Cu2WTe4 (I-42m), temperature: 600, bands: hse06, carriers: holes, doping: 19
functional: AMSET without the carriers' screening of phonons (r2SCAN's bands fitted to HSE06's, with spin-orbit coupling)
inverse hole lifetime due to polar phonons in the impurity-free crystal at 600 K: 20.5 per ps
AMSET-predicted Seebeck coefficient α at nh = 10¹⁹ cm⁻³ and T = 600 K: 411 μV/K

Cd2NiO4 (P4_122)
functional: r2SCAN+U
cell volume per atom: 12.0 Å^3/atom

Cu6Zn6Ge (I4/mmm)
functional: r2SCAN meta-GGA
cell volume per atom: 12.8 Å^3/atom

CaNd3Te4 (I4/mmm)
functional: r2SCAN, for the best-conducting or the mean polarisation
lowest plasmon resonance energy (max-conductivity or avg. polarization): 1.86 eV

NaLi2BaYCd2Sb4 (P2_1/m)
functional: HSE06 hybrid DFT
calculated minimum direct band gap: 0.71 eV

tetradymite-type Bi2Te2Se
functional: rev-vdW-DF2
crystallographic density Dx: 7.59 g/cc
decomposition energy ΔEd (compound minus competing phases): -10 meV atom⁻¹
experiment: density = 8.08 g/cm³ (kawazulite, calculated from X-ray cell)

PbC2NH8I2Br (P1)
functional: optB86b-vdW
cell volume per atom: 16.9 Å^3/atom

LiCa2Ni3H9 (P-3m1)
functional: DFT (PBEsol)
shear modulus: 61 GPa
Young's modulus: 152 GPa

MgInTeI (R3m)
functional: r2SCAN+rVV10
calculated electronic band gap: 1.60 eV

ScZr2B4C (R-3m)
functional: phonons alone in r2SCAN, at 300 K
r2SCAN electron mean free path at 300 K: 14.6 nm

AlAsO4 (P2/c)
functional: r2SCAN meta-GGA
B0: 247 GPa
experiment: AlAsO4 (trigonal, P3121): bulk modulus = 36 GPa

Ti3Mo4C7 (R-3m), spin-orbit: if heavy
functional: phonons alone in r2SCAN, at 300 K
intrinsic (phonon-limited) resistivity ρ at 300 K: 34.62 uOhm cm
conduction-electron mean free path at 300 K calculated with r2SCAN plus any correction for spin-orbit interaction: 12.2 nm

WFe2B2 (P4/mbm)
functional: r2SCAN meta-GGA
shear modulus: 174 GPa
Young's modulus: 430 GPa

SrP3 (C2/m)
functional: r2SCAN meta-GGA
E_form: -0.78 eV per atom

InSi4P (C2)
functional: r2SCAN meta-GGA
crystallographic density Dx: 3.05 g/cc
decomposition energy ΔEd (compound minus competing phases): 290 meV atom⁻¹
cohesion energy: 3.91 eV per atom

Sn3Ge4Si (C2)
functional: r2SCAN+rVV10
shear modulus: 42 GPa
Young's modulus: 103 GPa

Li4Al8Nb3VN16 (P2_1)
functional: r2SCAN meta-GGA
calculated electronic band gap: 2.42 eV

MgNiO2 (R-3m)
functional: r2SCAN+U
remark: without LO-TO splitting
maximum zone-center phonon frequency (no LO-TO splitting): 569 1/cm

Sc3GaZr3O12 (R3)
functional: HSE06 hybrid DFT
calculated electronic band gap: 5.28 eV

orthorhombic Ga2Se3
functional: r2SCAN meta-GGA
calculated Kane energy at the minimum direct band gap: 1.49 eV

CsPrCoS3 (Cmcm)
functional: HSE06 hybrid DFT
remark: 4f levels left out
calculated minimum direct band gap: 2.45 eV

Mn3FeS4 (P-3m1)
functional: r2SCAN meta-GGA
crystallographic density Dx: 4.39 g/cc
cohesion energy: 4.19 eV per atom

Rb2WO3(TeO3) (P2_13), (201) facet
functional: r2SCAN meta-GGA
surface energy per unit area: 0.38 J/m²

La7Mg2N8 (R-3m)
functional: r2SCAN, with independent particles
extinction coefficient κ of the film at a wavelength of 193 nm: 1.32
film n at 193 nm: 2.32

Li2SiP2 (Fdd2), (121) facet
functional: r2SCAN meta-GGA
surface energy per unit area: 0.81 J/m²

Cs2HgCd4SnSe8 (C2/c)
functional: HSE06 hybrid DFT
calculated electronic band gap: 1.71 eV

V2O5 (P4/n), temperature: 900, bands: hse06, carriers: electrons, doping: 19
functional: AMSET without the carriers' screening of phonons (r2SCAN's bands fitted to HSE06's, with spin-orbit coupling)
AMSET-calculated electron mobility μe at 900 K: 3 cm² V⁻¹ s⁻¹
electron drift mobility along the second-best axis at T = 900 K from AMSET: 5 cm² V⁻¹ s⁻¹
relative contribution of polar optical phonons to electron scattering in the pure crystal at 900 K: 98 %
inverse electron lifetime due to polar phonons in the impurity-free crystal at 900 K: 339.7 per ps
AMSET carrier mobility at an n-type doping level of 10¹⁹ cm⁻³ and T = 900 K: 3 cm² V⁻¹ s⁻¹
electrical conductivity σ calculated with AMSET for 10¹⁹ cm⁻³ electron doping at 900 K: 5 S/cm

LaGd4Y3O8Te2F4 (P4mm)
functional: HSE06 hybrid DFT
magnetization M: 0.00 Bohr magnetons per atom

W3B2 (Immm)
functional: DFT (PBEsol)
cell volume per atom: 11.6 Å^3/atom

MgFeCo2 (Fm-3m)
functional: phonons alone in PBEsol, with the spins held in order, at 300 K
intrinsic (phonon-limited) resistivity ρ at 300 K: 9.93 uOhm cm
electronic mean free path ℓ (300 K, phonon scattering only): 22.1 nm

NaSc3O3N (Pm-3m)
functional: r2SCAN meta-GGA
crystallographic density Dx: 4.17 g/cc
decomposition energy ΔEd (compound minus competing phases): 73 meV atom⁻¹
cohesion energy: 6.20 eV per atom
D(EF): 0.16 per eV per atom

Cd2ZnSe2S (Cmc2_1)
functional: HSEsol
magnetization M: 0.00 Bohr magnetons per atom